Task: estimate the r2SCAN + SOC result for ZrVF6 (Fm-3m, cubic).
Answer: magnetic anisotropy constant -0.014 MJ/m³ and magnetic anisotropy energy -0.012 meV per magnetic atom

Q: What does r2SCAN + SOC give for Zr2Co2Sn (Cmmm)?
A: The magnetic anisotropy constant is 0.36 MJ/m³ and the magnetic anisotropy energy is 0.10 meV per magnetic atom.

Q: What does r2SCAN + SOC give for ScMn2Si2 (I4/mmm, tetragonal)?
A: The magnetic anisotropy constant is 1.04 MJ/m³ and the magnetic anisotropy energy is 0.24 meV per magnetic atom.

Q: What does r2SCAN + SOC give for Ta2MnFe3 (R-3m, rhombohedral)?
A: The magnetic anisotropy constant is -5.55 MJ/m³ and the magnetic anisotropy energy is -0.70 meV per magnetic atom.